{"compound": "cubic O3Sc2", "system": "Ca_Sc center, lattice site of multiplicity 8 and Wyckoff letter a, bonded to 6 O, bond lengths averaging 2.12 Å", "method": "r2SCAN with HSE06 band edges + a polaron self-interaction correction", "remark": "a charge may not be stable; such peaks were too low in GaN; this method missed its lab check on levels", "Eem (radiative e⁻ capture, initial charge 0) [eV]": 3.75}
{"compound": "MgAl2O4 spinel", "space_group": "Fd-3m", "system": "Se on O's site", "method": "r2SCAN with HSE06 band edges", "remark": "such peaks were too low in GaN", "Eem (radiative e⁻ capture, initial charge +1) [eV]": 3.68}
{"compound": "luzonite AlAs4Ga3", "space_group": "P-43m", "system": "Fe_Ga center, chemically ordered alloy", "method": "r2SCAN with HSE06 band edges", "remark": "such peaks were too low in GaN; this method missed its lab check on levels", "Eem (radiative e⁻ capture, initial charge 0) [eV]": 0.80}
{"compound": "YAG (Y3Al5O12)", "space_group": "Ia-3d", "system": "Nb on Y's site", "method": "r2SCAN with HSE06 band edges", "remark": "such peaks were too low in GaN", "Eem (radiative e⁻ capture, initial charge +2) [eV]": 2.50}
{"compound": "alpha-O2Te", "system": "Mn_Te center", "method": "r2SCAN with HSE06 band edges", "remark": "such peaks were too low in GaN; this method missed its lab check on levels", "emission peak energy for radiative hole capture in charge state -2 [eV]": 1.41}
{"compound": "Al8As7Sb", "space_group": "F-43m", "system": "Ni_Al center, ordered alloy, 16e site, 3 As + 1 Sb neighbours at a mean 2.49 Å", "method": "r2SCAN with HSE06 band edges", "remark": "such peaks were too low in GaN; this method missed its lab check on levels", "Eem (radiative e⁻ capture, initial charge 0) [eV]": 0.75}
{"compound": "CN4Si2", "space_group": "Aea2", "system": "Ru_i center", "method": "r2SCAN with HSE06 band edges", "remark": "a lower state may be missing; such peaks were too low in GaN", "Eem (radiative e⁻ capture, initial charge +1) [eV]": 2.33}
{"compound": "rhombohedral BaO3Ti", "system": "Ni_i center", "method": "r2SCAN with HSE06 band edges", "remark": "a lower state may be missing; such peaks were too low in GaN", "emission peak energy for radiative hole capture in charge state +1 [eV]": 1.55}